According to LAK, a neutral O vacancy (site 1 of 2) in Ge2HfTiO6 (R3m) (40-atom cell, from the pure elements) (remark: doubtful: it includes the strain energy of another functional's geometry) has a defect formation energy of 5.7 eV.
According to SevenNet-0 (machine-learned potential), a neutral oxygen vacancy (V$_{O}$) (5-fold site) in AuSrO$_2$ (C2/m) (24-atom cell, μ$_i$ = μ$_i$(pure element)) has a defect formation energy of 2.3 eV.
According to r²SCAN, a neutral tellurium vacancy (V$_{Te}$) (next to 2 Rh, 1 Ru and 1 Te) in RhRuTe$_4$ (P2$_1$/c) (24-atom cell, μ$_i$ = μ$_i$(pure element)) has a defect formation energy of 2.0 eV.
At the optB88-vdW level, a neutral Ga vacancy (site 7 of 7) in Ga7P2Sb5 (Cm) (42-atom cell, from the pure elements) (remark: doubtful: it includes the strain energy of another functional's geometry) shows a defect formation energy of 2.1 eV.
According to r²SCAN, a neutral barium vacancy (V$_{Ba}$) (site 2 of 3) in LaBa$_3$S$_4$ (P2/c) (32-atom cell, μ$_i$ = μ$_i$(pure element)) has a defect formation energy of 2.3 eV.
According to HSE06, a neutral S vacancy (next to 2 Cd and 4 Pb) in Pb6CdSnS8 (P2/m) (32-atom cell, from the pure elements) (remark: doubtful: it includes the strain energy of another functional's geometry) has a defect formation energy of 2.3 eV.
At the PBEsol level, a neutral Si vacancy (8-fold site) in Zr5Si4 (P63/mcm) (36-atom cell, Si-rich) shows a defect formation energy of 1.3 eV.
At the BLYP level, a neutral V vacancy in VSnS4 (P21/c) (24-atom cell, from the pure elements) (remark: doubtful: it includes the strain energy of another functional's geometry) shows a defect formation energy of 2.7 eV.